Computed values

According to DD-RSH-CAM, interstitial Au in CdI2-type HfS2 (remark: a lower state may be missing; a charge may not be stable; this method missed its lab check on levels) has a zero phonon line (electron capture at charge +2) of 1.58 eV, a relaxation energy (electron capture at charge +2) of 0.40 eV, a mean phonon energy (electron capture at charge +2) of 31 meV, a classical barrier to nonradiative capture (electron capture at charge +2) of 0.86 eV, an emission peak if radiative (electron capture at charge +2) of 1.18 eV and an emission width at 300 K (electron capture at charge +2) of 0.36 eV.
According to DD-RSH-CAM, a Sr dopant on an Al site in ordered Sc0.125Al0.875N (Cm) (atomically ordered alloy, substitution at the 2a Wyckoff site, 4 neighbouring N atoms, average site–N distance 1.91 Å) (remark: this method missed its lab check on levels) has a zero phonon line (electron capture at charge 0) of 4.10 eV, a relaxation energy (electron capture at charge 0) of 0.82 eV, a mean phonon energy (electron capture at charge 0) of 73 meV, a lower bound on the Huang Rhys factor (electron capture at charge 0) of 11.2, a classical barrier to nonradiative capture (electron capture at charge 0) of 3.31 eV and an emission peak if radiative (electron capture at charge 0) of 3.28 eV.
According to HSE06, an O dopant on a P site in ordered Ga0.75Al0.25P (P-43m) (ordered alloy) (remark: a charge may not be stable; this method missed its lab check on levels) has a zero phonon line (hole capture at charge 0) of 1.47 eV, a relaxation energy (hole capture at charge 0) of 0.45 eV, a mean phonon energy (hole capture at charge 0) of 31 meV, a lower bound on the Huang Rhys factor (hole capture at charge 0) of 14.4, a classical barrier to nonradiative capture (hole capture at charge 0) of 0.59 eV and an emission peak if radiative (hole capture at charge 0) of 1.02 eV.
According to r²SCAN with HSE06 band edges, a Pd dopant on a Zn site in zinc-blende ZnSe (F-43m) has a zero phonon line (hole capture at charge -1) of 1.43 eV, a relaxation energy (hole capture at charge -1) of 0.23 eV, a mean phonon energy (hole capture at charge -1) of 20 meV, a lower bound on the Huang Rhys factor (hole capture at charge -1) of 11.3, a classical barrier to nonradiative capture (hole capture at charge -1) of 1.60 eV and an emission width at 300 K (hole capture at charge -1) of 0.26 eV.